DFT results

- surface-fluorinated monoclinic HfO2(-111) (F areal density 18.3 nm⁻²), one impact of a neutral 25 eV Ar atom, incident along the normal, on a line that passes 1.14 Å from F 1.0 Å above the top and 1.30 Å from Hf 0.5 Å below the top, slab at 0 K: r²SCAN molecular dynamics (remark: one trajectory, not a mean) largest recoil energy imparted to any one fluorine atom of the target 5.59 eV